Computed values

Within PBEsol on HSE06 geometries, a Cu<sub>Ti</sub> center in anatase titanium dioxide (charge +2, spin 5/2, about Cs symmetry, nucleus: Ti with 6 O at 1.83 to 2.32 Å, 3.33 Å from the atom with the most spin) (remark: not checked against measurements; a lower, rearranged state exists) is found to have a C<sub>Q</sub>(⁴⁷Ti) of 36.6 MHz.